We ran rev-vdW-DF2 on tetragonal yttrium copper gallium germanide (Y2Cu3GaGe4) (space group P-4m2) and found that its density of states within about 0.4 eV of the Fermi level is 0.235 states/eV per atom.
When tetragonal intermetallic Mg7Sc (space group I4/mmm) is calculated with HSE06 hybrid DFT, the density of states within about 0.4 eV of the Fermi level is 0.440 states/eV per atom.
We ran r2SCAN meta-GGA on the point defect Fe_Co (next to 9 Co and 3 Ni) in rhombohedral intermetallic Co3PdNi (space group R3m) (16.7% Fe doping) and found that its density of states within about 0.4 eV of the Fermi level is 0.920 states/eV per atom, its spin polarisation near the Fermi level is -68.47 % and its largest spin moment on one atom is 2.981 μB.
When the point defect Al_Ga in trigonal rhodium gallium germanide (Rh2Ga2Ge) (space group P-3m1) (1 in every 12 substituted) is calculated with r2SCAN+SOC, the density of states within about 0.4 eV of the Fermi level is 0.468 states/eV per atom.
We ran HSE06 hybrid DFT on the point defect Cl_B (6-fold site) in hexagonal ruthenium boride (Ru2B3) (space group P63/mmc) (1 in every 24 substituted) and found that its density of states within about 0.4 eV of the Fermi level is 0.209 states/eV per atom.
When the point defect Br_Te in tetragonal hafnium telluride (Hf5Te4) (space group I4/m) (1 in every 12 substituted) is calculated with AM05, the density of states within about 0.4 eV of the Fermi level is 0.554 states/eV per atom.
We ran DFT (PBEsol) on the point defect Se_Te in rhombohedral barium lanthanum telluride (BaLaTe2) (space group R-3m) (1 in every 14 substituted) (remark: doubtful) and found that its density of states within about 0.4 eV of the Fermi level is 0.474 states/eV per atom.
When the point defect Se_O in cubic iridium oxide (IrO2) (space group Pa-3) (1 in every 16 substituted) is calculated with r2SCAN meta-GGA, the density of states within about 0.4 eV of the Fermi level is 0.564 states/eV per atom.
We ran HSE06 hybrid DFT on the point defect Sn_Ti (site 1 of 6) in trigonal CNTi2 (space group P3m1) (1 in every 24 substituted) and found that its density of states within about 0.4 eV of the Fermi level is 0.243 states/eV per atom.
We ran LAK on the point defect S_N (site 3 of 4) in trigonal C3N4Nb4Ta3 (space group P3m1) (8.33% S doping) and found that its density of states within about 0.4 eV of the Fermi level is 0.415 states/eV per atom.
We ran optB86b-vdW on Ru substituting for In in Ni3In (space group Pm-3m) (25% Ru) and found that its density of states within about 0.4 eV of the Fermi level is 1.175 states/eV per atom, its spin polarisation near the Fermi level is -8.42 %, its net spin moment of the cell is 2.64 μB and its largest spin moment on one atom is 0.746 μB.
When orthorhombic intermetallic Ba2AuZn3 (space group Fmmm) is calculated with HSEsol (remark: doubtful: it relaxed to a cell whose proportions differ from the given one's by over 8%), the density of states within about 0.4 eV of the Fermi level is 0.573 states/eV per atom.
We ran HSE06 hybrid DFT on the point defect Ag_Zn in rhombohedral intermetallic SrPtCuZn (space group R3m) (1 in every 8 substituted) and found that its density of states within about 0.4 eV of the Fermi level is 0.316 states/eV per atom.
When tetragonal GeP (space group I4mm) is calculated with WC, the density of states within about 0.4 eV of the Fermi level is 0.258 states/eV per atom.
We ran GAM on Zr2PdZn2 (space group P4/mbm) and found that its density of states within about 0.4 eV of the Fermi level is 0.860 states/eV per atom.
We ran r2SCAN meta-GGA on Pt substituting for Ag (next to 12 Ag) in Ag3Cu2 (space group R-3m) (1 in 21) and found that its density of states within about 0.4 eV of the Fermi level is 0.270 states/eV per atom.
When trigonal intermetallic Cu2Al3 (space group P-3m1) is calculated with r2SCAN-L, the density of states within about 0.4 eV of the Fermi level is 0.254 states/eV per atom.
When the neutral point defect V_Ni in hexagonal intermetallic MoNi3 (space group P63/mmc) (simulation box of 24 atoms) is calculated with DFT (PBEsol), the density of states within about 0.4 eV of the Fermi level is 1.074 states/eV per atom.
We ran mBEEF on the point defect Bi_Mo in hexagonal intermetallic MoAl5 (space group P6322) (1 in every 8 substituted) and found that its density of states within about 0.4 eV of the Fermi level is 0.304 states/eV per atom.
When the neutral point defect N_i in rhombohedral cerium iron boride (Ce5Fe2B6) (space group R-3m) (simulation box of 52 atoms) is calculated with r2SCAN+rVV10, the density of states within about 0.4 eV of the Fermi level is 0.905 states/eV per atom.
When a neutral Te-on-As antisite in La2AsTe (space group P4/mmm) (32-atom cell) is calculated with r2SCAN+SOC (remark: doubtful), the density of states within about 0.4 eV of the Fermi level is 0.497 states/eV per atom.
When trigonal C4NbSiTi2 (space group P3m1) is calculated with DFT (PBEsol), the density of states within about 0.4 eV of the Fermi level is 0.330 states/eV per atom.
When the neutral point defect V_Nb in orthorhombic ordered Ta0.5Nb0.5W3 (space group Cmmm) (simulation box of 32 atoms) is calculated with r2SCAN+D3(BJ)-ATM, the density of states within about 0.4 eV of the Fermi level is 0.494 states/eV per atom.
We ran HISS on the neutral point defect V_Pd (site 3 of 4) in tetragonal intermetallic CaZr2Pd9 (space group P4/mmm) (simulation box of 24 atoms) and found that its density of states within about 0.4 eV of the Fermi level is 0.208 states/eV per atom.
We ran BEEF-vdW on orthorhombic yttrium platinum copper germanide (Y2Pt3CuGe4) (space group C222) (remark: doubtful: it relaxed to a cell whose proportions differ from the given one's by over 8%) and found that its density of states within about 0.4 eV of the Fermi level is 0.469 states/eV per atom.
When Pd6CuAs (space group C2/m) is calculated with r2SCAN meta-GGA, the density of states within about 0.4 eV of the Fermi level is 0.671 states/eV per atom.
When trigonal titanium nitride (Ti2N) (space group P-3m1) is calculated with DFT (PBEsol), the density of states within about 0.4 eV of the Fermi level is 0.816 states/eV per atom.
When a neutral Pd-on-Fe antisite in Fe2Pd3Ni3 (space group Pmmm) (32-atom cell) is calculated with DFT (PBEsol), the density of states within about 0.4 eV of the Fermi level is 0.912 states/eV per atom, the spin polarisation near the Fermi level is -52.56 %, the net spin moment of the cell is 33.5 μB and the largest spin moment on one atom is 3.115 μB.
When the point defect Hf_Zr (site 3 of 3) in tetragonal intermetallic ScZr5Ru4 (space group P4/mmm) (1 in every 20 substituted) is calculated with r2SCAN meta-GGA, the density of states within about 0.4 eV of the Fermi level is 0.710 states/eV per atom.
We ran rMS-RPBEl on monoclinic BaNbO8P2 (space group C2/m) and found that its density of states within about 0.4 eV of the Fermi level is 0.416 states/eV per atom.
When the point defect Ti_Hf (13-fold site) in tetragonal intermetallic Hf4RhAu (space group P4/mmm) (1 in every 16 substituted) is calculated with optPBE-vdW, the density of states within about 0.4 eV of the Fermi level is 0.621 states/eV per atom.
When hexagonal intermetallic Zr3CoRuSn3 (space group P-62c) is calculated with DFT (PBEsol), the density of states within about 0.4 eV of the Fermi level is 0.575 states/eV per atom and the energy of mixing from Zr3Co2Sn3 and Zr3Ru2Sn3 in the P-62m structure is 6.629 meV/atom.